Calculated properties

compound & space group & case & theory & remark & result \\
\hline
O-vacancy defect near the interface of an amorphous ZrO2 film on amorphous SiO2 & - & d = 4.7 Å from interface 2 into a-ZrO2, local coordination 2 × Zr & HSE06 & one site in one model; shallow levels aren't counted; includes a wider rearrangement of the stack; a lower structure may be missing & stable charge state q at EF = EV (amorphous ZrO2) 2 e; defect charge state with the Fermi level at the conduction band edge of amorphous ZrO2 0.00 e \\
SiO2 film on the Si(001) substrate & - & Si atom (bonded to 3 Si at 2.34 to 2.40 Å and 1 As at 2.39 Å; bonded to the added As; 1.9 Å into the Si from the interface) at a Si dangling bond (backed by three Si, a model of the Pb1 centre) with As in place of the Si (charge 0; 0.5 Å into the Si from the interface) in a stack & HSE06 ΔSCF & atoms' shifts narrowly missed their lab check; one small model of the interface; the frozen core made Si's shifts 12% too large in test molecules & Si 2p core-level shift relative to the mean binding energy inside defect-free Si 0.21 eV \\
the product complex of the gas-phase ligand exchange AlF3 + BBr3 → AlBrF2 + BBr2F & - & singlet & ωB97X-D3(BJ) & - & boron–fluorine distance for the bond that the reaction forms 1.32 Å; Mayer bond order for the boron–fluorine bond established in the course of the reaction 1.31 \\
initially bare GaAs(110), after adsorbing 4.4 HBr per nm² & - & reaction HBr(g) → HBr(surface, split or whole), 1.35 nm² cell & rev-vdW-DF2//r2SCAN+rVV10 & r2SCAN+rVV10 missed its lab check on metals & integral reaction energy at this coverage, averaged from zero coverage -1.39 eV; interval-averaged reaction energy (coverage from 2.2/nm² to the current coverage) -1.44 eV \\
Ru(EtCp)2 adsorbed on GaN(0001), with NH2 on three in four of the top Ga atoms and NH3 on the rest & - & non-dissociative adsorption, θ = 0.95 nm⁻² & r2SCAN+rVV10 & the slab has an unscreened polarization field & shortest non-bonded adsorbate H to surface N distance 2.48 Å \\
AlH2(N(CH3)2) adsorbed on Al-terminated Ni2Al3(10-11) & - & - & detailed balance with unit sticking on r2SCAN+rVV10//rev-vdW-DF2 & the same calculation in rev-vdW-DF2 missed its lab check on binding energies & log10 of the desorption rate constant in s⁻¹ at 200 °C -11.7; log10 of the desorption rate constant in s⁻¹ at 300 °C -6.5; log10 of the desorption rate constant in s⁻¹ at 400 °C -3.0 \\
monoclinic ZrO2 & P21/c & Tc on Zr's site, net spin 1 μB at charge -2 and 2 μB at charge -3 & HISS & the spin is unsure; a lower electronic state was found; one charge is never the lowest (negative U); one vibration describes it poorly; the carrier changes its orbital on the way; such barriers missed their lab check, and real ones can be far lower & classical electron capture barrier at charge -2 from the configuration coordinate diagram 0.95 eV; Marcus barrier height for electron trapping at the defect with charge -2 0.38 eV \\
amorphous In-Ga oxide (In:Ga = 1:5) & - & O atom (bonded to 1 In and 2 Ga; to 3 Ga without the defect; 3.99 Å from the defect) at interstitial H (charge -1; as a hydroxyl; nearest metals Ga at 2.6 Å, Ga at 2.6 Å, Ga at 2.7 Å, Ga at 2.8 Å and Ga at 3.0 Å) & r²SCAN & such values missed their lab check; a learned potential made the glass; metals trap two of the electrons, and in HSE06 such forms are almost never as stable as charge +1; includes a lasting rearrangement of the glass & oxygen-17 quadrupolar coupling C_Q 2.45 MHz; asymmetry parameter η of the electric field gradient tensor 0.50 \\
amorphous oxide with a metal composition of In:Ga:Zn = 1:3:2 & - & Zn atom (bonded to 5 O and 1 H; to 5 O without the defect; 2.07 Å from the defect) at an O vacancy holding two H (charge +2; as one H on metal and a hydroxyl; the missing O was bonded to 2 Ga and 2 Zn; nearest metals Zn at 1.5 Å, Ga at 1.9 Å, Zn at 2.2 Å, Ga at 2.3 Å and Ga at 3.3 Å) & r²SCAN & such values missed their lab check; a learned potential made the glass & zinc-67 quadrupolar coupling C_Q 18.9 MHz; asymmetry parameter η of the electric field gradient tensor 0.14 \\
vanadium-doped SiGe (F-43m) with a dopant concentration of 3.7×10²⁰ atoms/cm³ (1.56% of the silicon replaced) & - & ordered alloy, neutral dopants in a periodic supercell, undoped r2SCAN lattice parameters, without SOC & r²SCAN & not checked against measurements & depth of the Fermi level below the VBM (pristine host, same hole density, compensating jellium) 0.190 eV \\
gas-phase dissociative ionization e⁻ + TaCl3(OEt) → TaCl3⁺ + OEt + 2 e⁻ & - & - & CCSD(T)//ωB97X-D3(BJ) & not checked against measurements; a structure keeps a stray imaginary mode & thermochemical reaction threshold ΔE(0 K) 12.15 eV \\
amorphous In-Ga-Zn oxide (In:Ga:Zn = 3:2:1) & - & H atom (of a hydroxyl; nearest O at 0.974 and 1.90 Å; its O has Ga at 1.96 Å (which has 5 O), In at 2.21 Å (5 O), In at 2.46 Å (6 O)) at an O vacancy holding two H (charge +2; as one H on metal and a hydroxyl; the missing O was bonded to 2 In and 2 Ga; nearest metals Ga at 1.7 Å, In at 2.3 Å, In at 2.4 Å, Ga at 2.6 Å and In at 3.5 Å) & LAK on r2SCAN geometries & such values missed their lab check, which had only other elements; a learned potential made the glass & ²H quadrupole coupling constant C_Q 0.266 MHz; asymmetry parameter η of the electric field gradient tensor 0.09 \\
alpha-quartz SiO2 & - & (K(i) + C(O)) complex, net charge +1, spin quantum number 1, approx. C1 local symmetry & PBEsol on HSE06 geometries & such values missed their lab check; not corrected for spin contamination & ZFS parameter D (spin-spin only) 21428 MHz; magnitude of the zero-field splitting parameter E (spin-spin contribution only) 160 MHz \\
crystalline silicon (Fd-3m) with 7.7×10²⁰ cm⁻³ of manganese impurities occupying 1.56% of the lattice sites & - & non-SOC calculation, ordered array of charge-neutral dopants, undoped r2SCAN cell parameters, dopant point group -43m & r²SCAN & not checked against measurements; the valence band edge is ill-defined & doping-induced valence-band-edge shift ΔEv for the lowest split component (majority spin) -0.316 eV; majority-spin VB edge spectral weight in the lowest split component 58 %; shift of the second-lowest majority-spin VBM-derived level upon doping 0.729 eV; 2nd-lowest Ev sublevel spectral weight (majority spin) 38 % \\
amorphous In-Ga-Zn oxide (In:Ga:Zn = 1:4:1) & - & O atom (bonded to 1 In and 2 Ga; 2.98 Å from the defect) at interstitial H (charge -1; as a hydroxyl; nearest metals Ga at 2.3 Å, Ga at 2.5 Å, Ga at 2.5 Å, Ga at 2.9 Å and In at 3.3 Å) & r²SCAN & such values missed their lab check; a learned potential made the glass; metals trap two of the electrons, and in HSE06 such forms are almost never as stable as charge +1; includes a lasting rearrangement of the glass & oxygen-17 quadrupolar coupling C_Q 4.84 MHz; asymmetry parameter η of the electric field gradient tensor 0.68 \\
a-In2O3 & - & O atom (bonded to 3 In at 2.11 to 2.13 Å), defect-free quenched configuration #6 & r²SCAN & such values missed their lab check; a learned potential made the glass & oxygen-17 quadrupolar coupling C_Q 4.51 MHz; asymmetry parameter η of the electric field gradient tensor 0.49 \\
reaction Ir(EtCp)(CO)2* → Ir(EtCp)(CO)* + CO* on Ir(111) precovered with 5.6 CO per nm² & - & periodic surface cell of 1.61 square nanometres & harmonic transition-state theory on optB88-vdW//rev-vdW-DF2 & the same calculation in rev-vdW-DF2 missed its lab check on clean surfaces' barriers; may be too fast, as any rise to the separated fragments isn't counted & 200 °C forward rate constant, log10(k/s⁻¹) 11.9; 300 °C forward rate constant, log10(k/s⁻¹) 11.9; 400 °C forward rate constant, log10(k/s⁻¹) 12.0 \\
bare anatase-phase TiO2 (101) substrate & - & F atom (in F3Si; bonded to Si, and to Ti of the surface) of reacted SiF4 (split into F3Si (on O and Ti) and F (on Ti)), coverage 0.86 × 10¹⁴ cm⁻² & PBEsol ΔSCF on r2SCAN+rVV10 geometries & its lab check passed, but had no case like this; other products may be lower & binding energy Eb of the fluorine 1s level with respect to the vacuum level of the surface without adsorbates (calibrated to one measured line) 692.61 eV \\
Si–O bond cleavage in Si(OH)3-OSi(OSiH3)3 (a cluster model of SiO2) by H3PO4 in aqueous solution & - & associative attack at 1 molar etchant, with 3 more water molecules included explicitly & LC-ωPBE-D3(BJ)/SMD//B3LYP-D4 & this method missed its lab check & largest free energy barrier at 25 °C measured from the reactants or any preceding minimum 69.0 kJ/mol; log10 of the per-bond transition state theory rate in s⁻¹ at 25 °C in 1 M etchant 0.7 \\
GeO2 (amorphous) & - & reaction Ge-O + HCl → Ge-Cl + H-O of one molecule with one Ge-O bond, before reaction, molecule next to a 1.74 Å scissile bond chosen as representative, where the attacked germanium has 4 O ligands and the leaving oxygen binds 2 Ge at 126° to the bond & r2SCAN+rVV10 & a learned potential made the glass & Bader charge on Ge at the site of attack 2.50 e; AIM charge on the departing oxygen atom -1.26 e; AIM charge on the chlorine atom from the reactant molecule -0.35 e; atoms-in-molecules (AIM) net charge of the transferred hydrogen 0.36 e \\
reaction NiCp(NO)* → Ni(NO)* + (Cp)* on Si-terminated NiSi2(111) precovered with 7.8 Cl per nm² & - & periodic surface cell of 1.15 square nanometres & r2SCAN+rVV10//rev-vdW-DF2 & the same calculation in rev-vdW-DF2 missed its lab check on clean surfaces' barriers; an adsorbed state may be short-lived; the surface itself rearranges; the layer rearranges into a higher form than its reference, and a lower one may exist; only an estimate, as no saddle converged & Ea from the adsorbed reactant 1.20 eV \\
Zn atom adsorbed on Ru(0001) at a Zn precoverage of 15.7 nm⁻² & - & periodic surface cell of 1.59 square nanometres & rev-vdW-DF2 & this method missed its lab check on clean surfaces; the clean surface's cell may differ in width & adsorption energy difference from the bare surface (positive if weaker) 1.08 eV \\
amorphous InGaO_x (In/Ga = 1/2) & - & O atom (neighbours Ga at 1.85 Å (which has 4 O), Ga at 1.90 Å (5 O), In at 2.11 Å (5 O); 2.6 Å from the defect) at an O vacancy (charge +2; the missing O was bonded to 3 Ga; nearest metals Ga at 1.8 Å, Ga at 2.1 Å, Ga at 2.8 Å, In at 3.1 Å and Ga at 3.5 Å), convolved with a 1 eV broadening function, energies calibrated on the observed peak of ZnO & r2SCAN with half a core hole & such values missed their lab check; a learned potential made the glass & rising-edge energy at 0.25 Mb in the O K-edge absorption spectrum 532.77 eV; spectral centroid Ec of the oxygen K-edge absorption in the range 528 to 548 eV 539.30 eV; energy position of peak 1 of 2 in the O K-edge X-ray absorption near-edge structure 535.0 eV; hν at the 2nd of 2 O K-edge absorption maxima 541.3 eV \\
4H-SiC & P63mc & (Mg(Si) + Mg(Si)) complex, 4H polytype, charge +1, spin 5/2, on the hexagonal site of Si and the quasi-cubic site of Si, about Cs symmetry, nucleus: C with 3 Si at 1.84 to 1.85 Å and 1 Mg at 2.11 Å, 3.26 Å from the atom with the most spin & r2SCAN on HSE06 geometries & - & Voronoi spin population of the atom 0.289 electrons \\